gas-phase dissociative electron attachment e⁻ + GaMe(NH2)2 → Ga(NH2)2 + CH3⁻ by r2SCAN-D4//ωB97X-D3(BJ) (remark: not checked against measurements) -> thermodynamic threshold energy at 0 K 3.21 eV
Cl⁻ formation from gaseous Sn(GeH3)Cl3 by electron-induced ion-pair dissociation, leaving Sn(GeH3)Cl2⁺ by ωB97M-V//ωB97X-D3(BJ) (remark: not checked against measurements) -> thermodynamic threshold energy at 0 K 7.62 eV